According to ωB97M-V/C-PCM//B3LYP-D4, the rupture of the Sn–O linkage of Sn(OH)3–OSi(OH)3 (a molecular model of tin silicate) on reaction with H3PO4 in water (3 further explicit waters, etchant at 1 mol/L, a path on which the metal first binds the new group) (remark: this method missed its lab check; the vibrations don't confirm a saddle; includes the metal's uptake of water; the metal may hold too few waters; forms with a further bridge, which can be much lower, were left out) has a Gibbs free energy of TS3 (Sn-O bond cleavage) relative to the separated reactants at 25 °C of -30.4 kJ mol⁻¹.
At the r²SCAN-D4/SMD//B3LYP-D4 level, H3O⁺-mediated Ge–O bond hydrolysis in Ge(OH)F2–OGe(OH)3 (GeO2 cluster model) in aqueous solution (3 further explicit waters, etchant at 1 mol/L, associative path) (remark: this method missed its lab check; in ωB97M-V/SMD it lies below a neighboring minimum, so is no barrier from that side; probably too high, as the hydronium must stay beside the bond) shows a G_rel of the 3rd TS (H transfer, T = 25 °C, zero at separated reactants) of 4.4 kJ mol⁻¹.
At the r²SCAN-D4/SMD//B3LYP-D4 level, the aqueous GaCl2(H2O)-PH2 + HBr reaction (Ga–P cleavage, GaP cluster model) (3 further explicit waters, etchant at 1 mol/L, its parts already together, a path on which the metal first binds the new group) (remark: this method missed its lab check; in ωB97M-V/SMD it lies below a neighboring minimum, so is no barrier from that side; includes the metal's uptake of water; the metal may hold too few waters) shows a Gibbs free energy of TS3 (Ga-P bond cleavage) relative to the separated reactants at 25 °C of -7.3 kJ mol⁻¹.
At the PBE0-D3(BJ)/SMD//B3LYP-D4 level, the aqueous Ga(OH)2(H2O)-PH2 + HF2⁻ reaction (Ga–P cleavage, GaP cluster model) (3 further explicit waters, etchant at 1 mol/L, a path on which the metal first binds the new group) (remark: this method missed its lab check; in ωB97M-V/SMD it lies below a neighboring minimum, so is no barrier from that side; includes the metal's uptake of water; the metal may hold too few waters) shows a Gibbs free energy of TS3 (Ga-P bond cleavage) relative to the separated reactants at 25 °C of 0.5 kJ mol⁻¹.
At the ωB97M-V/SMD//B3LYP-D4 level, the aqueous cleavage of the Si-O bond of Si(OH)2-O in the ring Si(OH)2O(SiH2O)2 (a cluster model of strained SiO2) by HF with H3O⁺ (3 further explicit waters, etchant at 1 mol/L, its parts already together, associative path) (remark: this method missed its lab check; in ωB97M-V/SMD it lies below a neighboring minimum, so is no barrier from that side) shows a Gibbs free energy of TS3 (Si-O bond cleavage) relative to the separated reactants at 25 °C of 38.2 kJ mol⁻¹.
According to PBE0-D3(BJ)/SMD//B3LYP-D4, the aqueous cleavage of the Al-O bond of [Al(OH)3-OSi(OH)3]⁻ (a cluster model of a silicate of Al) by H2O2 (keeping its O-O bond) (3 further explicit waters, etchant at 1 mol/L, a path on which the metal first binds the new group) (remark: this method missed its lab check; in ωB97M-V/SMD it lies below a neighboring minimum, so is no barrier from that side; includes the metal's uptake of water; the metal may hold too few waters; forms with a further bridge, which can be much lower, were left out) has a Gibbs free energy of TS3 (Al-O bond cleavage) relative to the separated reactants at 25 °C of 50.3 kJ mol⁻¹.
At the PBE0-D3(BJ)/SMD//B3LYP-D4 level, the aqueous InCl2(H2O)-AsH2 + HF reaction (In–As cleavage, InAs cluster model) (3 further explicit waters, etchant at 1 mol/L, a path on which the metal first binds the new group) (remark: this method missed its lab check; the vibrations don't confirm a saddle; includes the metal's uptake of water; the metal may hold too few waters) shows a Gibbs free energy of TS3 (In-As bond cleavage) relative to the separated reactants at 25 °C of 55.1 kJ mol⁻¹.
At the r²SCAN-D4/SMD//B3LYP-D4 level, the aqueous-phase scission of the Si-O linkage by HF2⁻ in the Si(CH3)(OH)2-OH cluster representing an organosilicate low-κ dielectric (3 further explicit waters, etchant at 1 mol/L, associative path) (remark: this method missed its lab check) shows a Gibbs free energy of TS3 (Si-O bond cleavage) relative to the separated reactants at 25 °C of 35.7 kJ mol⁻¹ and a ΔG(separated reactants → product complex) at 25 °C of -4.6 kJ mol⁻¹.
At the PBE0-D3(BJ)/SMD//B3LYP-D4 level, the reaction in water of the HF2⁻ anion with the silicon nitride model compound Si(NHSiH3)(NH2)2-NHSiH3 to break the Si–N bond (3 further explicit waters, etchant at 1 mol/L, associative path) (remark: this method missed its lab check; in ωB97M-V/SMD it lies below a neighboring minimum, so is no barrier from that side) shows a G_rel of the 3rd TS (H transfer, T = 25 °C, zero at separated reactants) of 37.4 kJ mol⁻¹.
According to ωB97M-V/C-PCM//B3LYP-D4, aqueous-phase Si–O bond scission in the SiO2 model cluster Si(OH)F2-OSiH3 by H2O with the assistance of H2PO4⁻ (3 further explicit waters, etchant at 1 mol/L, associative path) (remark: this method missed its lab check; in ωB97M-V/SMD it lies below a neighboring minimum, so is no barrier from that side) has a G_rel of the 3rd TS (H transfer, T = 25 °C, zero at separated reactants) of 27.8 kJ mol⁻¹.
At the LC-ωPBE-D3(BJ)/SMD//B3LYP-D4 level, H3PO4-assisted hydrolysis of the Si–O bond in the SiO2 cluster model Si(OH)F2-OSi(OH)3 in aqueous solution (3 further explicit waters, etchant at 1 mol/L, associative path) (remark: this method missed its lab check; in ωB97M-V/SMD it lies below a neighboring minimum, so is no barrier from that side) shows a G_rel of the 3rd TS (H transfer, T = 25 °C, zero at separated reactants) of 40.4 kJ mol⁻¹.
At the ωB97M-V/C-PCM//B3LYP-D4 level, the NH3-facilitated splitting of the Si–N linkage of Si(NH2)3-N(SiH3)2 (a molecular model of silicon nitride) by water in aqueous media (3 further explicit waters, etchant at 1 mol/L, associative path) (remark: this method missed its lab check; in ωB97M-V/SMD it lies below a neighboring minimum, so is no barrier from that side) shows a G(TS3, 2 H transfers) − ΣG(isolated reactants) at 25 °C of 53.0 kJ mol⁻¹.
According to r²SCAN-D4/SMD//B3LYP-D4, the H3O⁺-assisted cleavage of the Si–N bond of Si(NHSiH3)(OH)2-NHSiH3 (a Si3N4 model cluster) by HF in water (3 further explicit waters, etchant at 1 mol/L, its parts already together, associative path) (remark: this method missed its lab check; no saddle was found, so a constrained structure stands in for it) has a Gibbs free energy of TS3 (Si-N bond cleavage) relative to the separated reactants at 25 °C of -9.5 kJ mol⁻¹.
According to ωB97M-V/SMD//B3LYP-D4, the aqueous GaCl2(H2O)-PH2 + HF reaction (Ga–P cleavage, GaP cluster model) (3 further explicit waters, etchant at 1 mol/L, a path on which the metal first binds the new group) (remark: this method missed its lab check; in ωB97M-V/SMD it lies below a neighboring minimum, so is no barrier from that side; includes the metal's uptake of water; the metal may hold too few waters) has a Gibbs free energy of TS3 (Ga-P bond cleavage) relative to the separated reactants at 25 °C of -10.1 kJ mol⁻¹.
According to PBE0-D3(BJ)/SMD//B3LYP-D4, the aqueous cleavage of the Ti-N bond of Ti(OH)3-NHTi(OH)3 (a cluster model of the oxidised surface of a nitride of Ti) by oxalic acid (3 further explicit waters, etchant at 1 mol/L, a path on which the metal first binds the new group) (remark: this method missed its lab check; no saddle was found, so a constrained structure stands in for it; includes the metal's uptake of water; the metal may hold too few waters; forms with a further bridge, which can be much lower, were left out) has a Gibbs free energy of TS3 (Ti-N bond cleavage) relative to the separated reactants at 25 °C of -25.9 kJ mol⁻¹.
At the ωB97M-V/C-PCM//B3LYP-D4 level, HF-assisted hydrolysis of the Si–O bond in the SiO2 cluster model SiF3-OSiH3 in aqueous solution (3 further explicit waters, etchant at 1 mol/L, associative path) (remark: this method missed its lab check; in ωB97M-V/SMD it lies below a neighboring minimum, so is no barrier from that side) shows a G(TS3, 2 H transfers) − ΣG(isolated reactants) at 25 °C of 43.6 kJ mol⁻¹.
According to PBE0-D3(BJ)/SMD//B3LYP-D4, the wet-etch step in which acid hydrolysis with H3O⁺(aq) breaks the B-O bond of BF2-OSi(OH)3 (model cluster for borosilicate glass) (3 further explicit waters, etchant at 1 mol/L, associative path) (remark: this method missed its lab check; no saddle was found, so a constrained structure stands in for it; probably too high, as the hydronium must stay beside the bond) has a Gibbs free energy of TS3 (B-O bond cleavage and H transfer) relative to the separated reactants at 25 °C of 43.5 kJ mol⁻¹.
According to r²SCAN-D4/SMD//B3LYP-D4, the aqueous reaction Si(OH)2NH(SiH2NH)2 (ring cluster model of silicon nitride) + H3PO4 with Si–N cleavage at Si(OH)2-NH (3 further explicit waters, etchant at 1 mol/L, associative path) (remark: this method missed its lab check) has a Gibbs free energy of TS3 (Si-N bond cleavage) relative to the separated reactants at 25 °C of 15.3 kJ mol⁻¹ and a ΔG(separated reactants → product complex) at 25 °C of -55.2 kJ mol⁻¹.
At the ωB97M-V/C-PCM//B3LYP-D4 level, the aqueous cleavage of the Si-N bond of Si(OH)2-NH in the ring Si(OH)2NH(SiH2NH)2 (a cluster model of silicon nitride) by HF with H3O⁺ (3 further explicit waters, etchant at 1 mol/L, its parts already together, associative path) (remark: this method missed its lab check; no saddle was found, so a constrained structure stands in for it) shows a Gibbs free energy of TS3 (Si-N bond cleavage) relative to the separated reactants at 25 °C of -30.7 kJ mol⁻¹.
At the ωB97M-V/SMD//B3LYP-D4 level, the aqueous cleavage of the Si-O bond of SiF3-OSi(OH)3 (a cluster model of SiO2) by H3PO4 with H3O⁺ (3 further explicit waters, etchant at 1 mol/L, its parts already together, associative path) (remark: this method missed its lab check; in ωB97M-V/SMD it lies below a neighboring minimum, so is no barrier from that side; a structure keeps a stray imaginary mode; the vibrations don't confirm a saddle) shows a G_rel of the 3rd TS (H transfer, T = 25 °C, zero at separated reactants) of 33.5 kJ mol⁻¹.
According to ωB97M-V/SMD//B3LYP-D4, the aqueous cleavage of the Si-N bond of Si(NH2)2-NH in the ring Si(NH2)2NH(SiH2NH)2 (a cluster model of silicon nitride) by water (3 further explicit waters, in pure water, associative path) (remark: this method missed its lab check; in ωB97M-V/SMD it lies below a neighboring minimum, so is no barrier from that side) has a Gibbs free energy of TS3 (Si-N bond cleavage and H transfer) relative to the separated reactants at 25 °C of 31.0 kJ mol⁻¹.
According to ωB97M-V/C-PCM//B3LYP-D4, the aqueous cleavage of the Si-N bond of Si(NH2)2(OH)-NHSiH3 (a cluster model of silicon nitride) by water (helped by NH4⁺) (3 further explicit waters, etchant at 1 mol/L, associative path) (remark: this method missed its lab check; in ωB97M-V/SMD it lies below a neighboring minimum, so is no barrier from that side) has a G_rel of the 3rd TS (H transfer, T = 25 °C, zero at separated reactants) of 10.8 kJ mol⁻¹.
At the LC-ωPBE-D3(BJ)/SMD//B3LYP-D4 level, the reaction in water of the OH⁻ anion with the silicon nitride model compound Si(OH)3-NH2 to break the Si–N bond (1 further explicit water, etchant at 1 mol/L, associative path) (remark: this method missed its lab check; in ωB97M-V/SMD it lies below a neighboring minimum, so is no barrier from that side; with so few waters the separated reactants lie too high, so the etchant seems too reactive) shows a G_rel of the 3rd TS (H transfer, T = 25 °C, zero at separated reactants) of -7.8 kJ mol⁻¹ and a free energy of the Si–N bond-breaking transition state TS4 relative to the isolated reactants at 25 °C of -2.8 kJ mol⁻¹.
According to ωB97M-V/SMD//B3LYP-D4, H3O⁺-assisted cleavage of the Ge–O bond by HF in water for the GeCl2(OH)-OGeH3 cluster model of GeO2 (3 further explicit waters, etchant at 1 mol/L, its parts already together, associative path) (remark: this method missed its lab check; no saddle was found, so a constrained structure stands in for it) has a Gibbs free energy of TS3 (Ge-O bond cleavage) relative to the separated reactants at 25 °C of 26.6 kJ mol⁻¹.